Computed values

* rhombohedral ordered AlP₀.₄Sb₀.₆(11-20) slab (R3m), slab thickness = 8.3 Å: LDA electron affinity 4.35 eV